[r2SCAN] V2Mn3Al in P-3m1, #164: bulk elastic modulus = 97 GPa
[r2SCAN] Co2Zn3 in P4132: bulk elastic modulus = 142 GPa
[r²SCAN+rVV10] MgIn2Te4 in I-42m: bulk elastic modulus = 29 GPa
[r²SCAN+U] Li3Mg2Ni2RuO8 in Fmm2: bulk elastic modulus = 145 GPa
[r2SCAN] Pt3Si in Pnma: bulk elastic modulus = 221 GPa
[r2SCAN] YFeSi2 in Cmcm, #63: bulk elastic modulus = 117 GPa
[r²SCAN+U] Ni2MoO6 in P1, #1: bulk elastic modulus = 80 GPa
[r2SCAN] MgZr2CN2 in R3m, #160: bulk elastic modulus = 190 GPa